formula  space group  system  method  result
half-Heusler MgNiSb  F-43m  -  r²SCAN+SOC  average DOS within approximately ±0.4 eV of the Fermi level 0.466 states/eV per atom
Mg₂Pt₃Pd₈  P1̄  -  BEEF-vdW  average DOS within approximately ±0.4 eV of the Fermi level 1.083 states/eV per atom
RhCu₂Al₃  P3̄m1  neutral N interstitial, calculated in a cell of 36 atoms  HSE  average DOS within approximately ±0.4 eV of the Fermi level 0.217 states/eV per atom
Zr₂Si (dizirconium silicide)  I4/mcm  Zn substitutional on Zr, site fraction 1/16  HSEsol  average DOS within approximately ±0.4 eV of the Fermi level 0.469 states/eV per atom
ordered Ta₀.₂₅Nb₀.₇₅W  Pmmm  Mo substitutional on W (next to 8 Nb), doped with 6.25% molybdenum  GGA-PBEsol  average DOS within approximately ±0.4 eV of the Fermi level 0.728 states/eV per atom
Y₄InSe₃  I4/mmm  -  DFT-LDA  average DOS within approximately ±0.4 eV of the Fermi level 0.312 states/eV per atom
Ir₅Co₃  Cmmm  neutral Co monovacancy (next to 2 Co and 10 Ir), calculated in a cell of 32 atoms  r²SCAN+rVV10  average DOS within approximately ±0.4 eV of the Fermi level 1.104 states/eV per atom; near-E_F spin polarization -14.48 %; net μ_spin per cell 27.73 μB; largest local spin magnetic moment μ_spin 1.994 μB
SrPtNiGa₂  Cmme  Cu substitutional on Ni, site fraction 1/6  r²SCAN  average DOS within approximately ±0.4 eV of the Fermi level 0.489 states/eV per atom
Zr2Ta3Si4  P21/c  neutral Ta vacancy (14-fold site), 36-atom cell  rev-vdW-DF2  average DOS within approximately ±0.4 eV of the Fermi level 0.364 states/eV per atom
Mg₂NbIn  P4/mmm  -  r²SCAN+SOC  average DOS within approximately ±0.4 eV of the Fermi level 0.360 states/eV per atom
Ta₃W  R3̄m  neutral W-on-Ta antisite, calculated in a cell of 32 atoms  HSE12  average DOS within approximately ±0.4 eV of the Fermi level 0.781 states/eV per atom
Pt₆Ga₈Si  R3̄  -  HSE  average DOS within approximately ±0.4 eV of the Fermi level 0.183 states/eV per atom
IrRh₂NiAl₄  R3̄m  neutral Ni-on-Ir antisite, calculated in a cell of 32 atoms  vdW-DF-cx  average DOS within approximately ±0.4 eV of the Fermi level 0.489 states/eV per atom
CaZn₂Ga₃  P6/mmm  Au substitutional on Zn, site fraction 1/12  DFT-LDA  average DOS within approximately ±0.4 eV of the Fermi level 0.333 states/eV per atom
CaRu₄Sn₆  I4̄2m  Bi substitutional on Sn (site 1 of 2), site fraction 1/18  r²SCAN+SOC  average DOS within approximately ±0.4 eV of the Fermi level 0.566 states/eV per atom
theta-Al2Cu  I4/mcm  Sb substituting for Al, 6.25% Sb  r²SCAN+SOC  average DOS within approximately ±0.4 eV of the Fermi level 0.286 states/eV per atom
TaNb2WS8  R3m  Se substituting for S (site 5 of 8), 1 in 24  OFR2  average DOS within approximately ±0.4 eV of the Fermi level 0.523 states/eV per atom
Zr₆ZnBiSb  P6̄  -  OFR2  average DOS within approximately ±0.4 eV of the Fermi level 0.710 states/eV per atom
Zr₅Se₅O₃  Cm  -  GGA-PBEsol  average DOS within approximately ±0.4 eV of the Fermi level 0.305 states/eV per atom
VRuRhZn  F4̄3m  Mo substitutional on vanadium, site fraction 1/8  optB86b-vdW  average DOS within approximately ±0.4 eV of the Fermi level 0.715 states/eV per atom
RhPd₂Cu₅  I4/mmm  -  r²SCAN+SOC  average DOS within approximately ±0.4 eV of the Fermi level 0.871 states/eV per atom
SrCu3O4  Pm-3n  Ga substituting for Cu, 1 in 12  vdW-DF-cx  average DOS within approximately ±0.4 eV of the Fermi level 0.388 states/eV per atom
Ba₂MgAu₄Ge₃  C222  In substitutional on Ge (5-fold site), site fraction 1/9  optB88-vdW  average DOS within approximately ±0.4 eV of the Fermi level 0.450 states/eV per atom
ScHfCoZn  P4mm  Zr substitutional on Hf, doped with 25% zirconium  rev-vdW-DF2  average DOS within approximately ±0.4 eV of the Fermi level 0.790 states/eV per atom; near-E_F spin polarization -2.38 %
ordered HfS₀.₇₅Se₀.₇₅Te₀.₅  Cm  Cl substitutional on Se (site 2 of 3), site fraction 1/6  OFR2  average DOS within approximately ±0.4 eV of the Fermi level 0.270 states/eV per atom
BaYMn₄P₄  P4/mmm  Sb substitutional on P (4-fold site), site fraction 1/16  r²SCAN  average DOS within approximately ±0.4 eV of the Fermi level 0.461 states/eV per atom; near-E_F spin polarization 7.12 %; net μ_spin per cell 33.98 μB; largest local spin magnetic moment μ_spin 2.280 μB
Co₃CdN  Pm3̄m  -  GGA-PBEsol  average DOS within approximately ±0.4 eV of the Fermi level 1.040 states/eV per atom; near-E_F spin polarization -40.29 %; largest local spin magnetic moment μ_spin 1.003 μB
WMoRuRh  Pmmm  neutral Ru-on-W antisite, 32-atom cell  r²SCAN  average DOS within approximately ±0.4 eV of the Fermi level 0.731 states/eV per atom
CaNb₃O₆  Immm  Ta substitutional on Nb (6-fold site), site fraction 1/12  GGA-PBEsol  average DOS within approximately ±0.4 eV of the Fermi level 0.392 states/eV per atom
Cr₃HfTi₂N₆  P3m1  neutral Cr monovacancy (site 1 of 3), calculated in a cell of 48 atoms  r²SCAN  average DOS within approximately ±0.4 eV of the Fermi level 0.264 states/eV per atom; near-E_F spin polarization -10.17 %; net μ_spin per cell 27.81 μB; largest local spin magnetic moment μ_spin 2.510 μB
SrIr₂B₂  Fddd  -  HSE  average DOS within approximately ±0.4 eV of the Fermi level 0.122 states/eV per atom
Au₂Cu₃  P4/m  Ag substitutional on Au, site fraction 1/12  HSE  average DOS within approximately ±0.4 eV of the Fermi level 0.224 states/eV per atom